Simulation summary

formula	space group	system	theory	remark	total spin magnetic moment of the cell [Bohr magnetons]	largest local magnetic moment (spin contribution) [Bohr magnetons]
ordered AlP0.2As0.4Sb0.4	R3m	neutral vacant Al site (VAl) (site 4 of 5), calculated in a cell of 70 atoms	DFT (PBEsol)	doubtful: the moment doesn't fit the electron count, so bands are partly filled on this k-mesh	0.751	0.153
MgZn3S2Se2	P3m1	Ag substituting for Zn (site 4 of 6), 1 in 18	DD-RSH-CAM	doubtful	0.000	0.000
Al7P2AsSb4	R3m	Si on the Sb site (SiSb) (site 1 of 4), sublattice concentration 1/16	N12	doubtful: the moment doesn't fit the electron count, so bands are partly filled on this k-mesh	0.518	0.026
K2MnGeF6	R-3	Ag on the Ge site (AgGe), sublattice concentration 1/4	r2SCAN meta-GGA	-	19	4.304
Sr4Bi2O	P2_1/m	H on the O site (HO), sublattice concentration 1/4	r2SCAN meta-GGA	-	0.926	0.035
Fr2AgInCl6	Fm-3m	neutral vacant In site (VIn), calculated in a cell of 40 atoms	r2SCAN meta-GGA	doubtful: the moment doesn't fit the electron count, so bands are partly filled on this k-mesh	2	0.255
MnNb2S6	-	neutral vacant Nb site (VNb) in a sheet, calculated in a cell of 27 atoms	HSE06 hybrid DFT	not the ground state	9	3.349
K2ScTlI6	R3	Ba on the K site (BaK) (site 1 of 2), sublattice concentration 1/8	r2SCAN meta-GGA	-	1	0.265
BS2 (boron disulfide)	P2_1/c	Si on the B site (SiB) (site 1 of 2), sublattice concentration 1/16	DFT-LDA	-	1	0.127
wolframite-type InVO4	P2/c	Ge substituting for In, 1 in 4	r2SCAN+D3(BJ)	-	1	0.765
CrRuFeGe	R3m	neutral vacant Ru site (VRu), calculated in a cell of 32 atoms	vdW-DF-C09	doubtful: the moment doesn't fit the electron count, so bands are partly filled on this k-mesh	0.596	2.121
chalcopyrite magnesium silicon phosphide	-	Ti on the Mg site (TiMg), sublattice concentration 1/8	r2SCAN+rVV10	-	2	1.345
Sr2CuGaO3S	P4/nmm	Sn substituting for Ga, 25% Sn	DFT-LDA	doubtful	0.200	0.058
MgCu2SiS4	Pmn21	Sc substituting for Cu, 1 in 8	HISS	-	2	0.759
Sr2TiRuO6	Fm-3m	Bi on the Ru site (BiRu), sublattice concentration 1/4	HISS	-	7	1.815
NaMgSb	P4/nmm	Cd on the Na site (CdNa), 6.25% Cd substitution	r2SCAN+D4	doubtful: the moment doesn't fit the electron count, so bands are partly filled on this k-mesh	0.750	0.193